Simulation summary

the study of a defect (r2SCAN+rVV10, against HSE06's band edges, with one trapped carrier's self-interaction removed) predicts that Li on the Mg site in magnesium palladium oxide Mg2PdO4 (P4122) has a defect formation enthalpy at mid-gap E_F under the growth conditions most favourable to the defect of 0.80 eV.

RPBE gives the (0001) surface of titanium tantalum tin carbide Ti4Ta2Sn3C4 (P-6m2) (slab: large) an adsorption energy of CO calculated with the RPBE functional of -0.01 eV.

PBEsol gives the (131) surface of ScTi2Al3 (Cmmm) a work function Φ of 4.18 eV.

r2SCAN+rVV10 predicts that YMnZr5Mo11O48 (Cm) has a net magnetic moment μ of 0.00 μ_B/atom.

PBE0 gives ZnZr(PO4)2 (I-4m2) an atomic volume of 10.5 A^3/atom.

r2SCAN predicts that the Rh-Pd-In compound Rh3PdIn4 (I4/mmm) has a shear modulus of elasticity of 55 GPa and an E of 149 GPa.

HSE06 gives orthorhombic In2W3O12 a computed E_g of 6.15 eV.

r2SCAN gives the (101) surface of SrLaAlTiO6 (P4mm) a specific surface energy of 1.48 J/m².

r2SCAN predicts that the sodium copper vanadium oxide Na2CuVO4 (Pc) has an atomic volume of 13.3 A^3/atom.

r2SCAN+U predicts that Magnéli phase Ti6O11 has a shear modulus of elasticity of 90 GPa and an E of 234 GPa.

HSE06 gives the zinc beryllium nitride ZnBe2N2 (P-3m1) a computed lowest direct bandgap of 5.07 eV.

r2SCAN+D4 predicts that the actinium carbide AcC9 (P-3m1) has a net magnetic moment μ of 0.00 μ_B/atom.

r2SCAN+rVV10 gives the lanthanum oxide LaO (P-3m1) a calculated density of 5.51 g/cm^3, a ΔE vs. competing phases of 104 meV atom⁻¹ and a crystal binding energy relative to isolated atoms of 6.57 eV atom⁻¹.

r2SCAN predicts that CoIrP (F-43m) has a net magnetic moment μ of 0.00 μ_B/atom.

r2SCAN predicts that TlNiAlBr6 (P-1) has a calculated density of 4.35 g/cm^3, a ΔE vs. competing phases of 49 meV atom⁻¹ and a crystal binding energy relative to isolated atoms of 3.05 eV atom⁻¹.

r2SCAN+rVV10 predicts that LiCu4Mg9BeAl5Te20 (I-4) has a ΔE_f of -0.71 eV atom⁻¹.